DFT results

KBa2BiO (space group C2/m) was studied in SevenNet-l3i5 (machine-learned potential), where its average volume per atom equals 32.2 Å³ per atom. BiAs3Te3 (space group Cm) was studied in PET-OMat-S+D3(BJ) (machine-learned potential), where its average volume per atom equals 27.0 Å³ per atom. Ba2IrO4 (space group I4/mmm) was studied in SevenNet-l3i5 (machine-learned potential), where its average volume per atom equals 16.0 Å³ per atom. ScTiCu4Al2 (space group I41/amd) was studied in MACE-MPA-0 (machine-learned potential), where its average volume per atom equals 14.3 Å³ per atom. GeSi5 (space group P21/m) was studied in DFT (r2SCAN), where its average volume per atom equals 20.5 Å³ per atom. Hf2TaTe6 (space group C2/m) was studied in rev-vdW-DF2, where its average volume per atom equals 29.4 Å³ per atom. Zr3In4 (space group P4/mbm) was studied in DFT (PBEsol), where its average volume per atom equals 23.1 Å³ per atom. TiCu2 (space group Cmcm) was studied in EAM (force field) (remark: doubtful: it relaxed to a cell whose proportions differ from the given one's by over 8%), where its average volume per atom equals 13.9 Å³ per atom. Tl2Cu2GeTe4 (space group Fmm2) was studied in MACE-MPA-0 (machine-learned potential), where its average volume per atom equals 29.5 Å³ per atom. Within PET-OMat-S (machine-learned potential), Ag4Hg2SeSI4 (space group Cm) is found to have an average volume per atom of 33.8 Å³ per atom. Mo2Cr (space group P-3m1) was studied in DFT (r2SCAN), where its average volume per atom equals 14.3 Å³ per atom. Mn5Fe2Ni3 (space group P4/mmm) was studied in MEAM (force field), where its average volume per atom equals 11.8 Å³ per atom.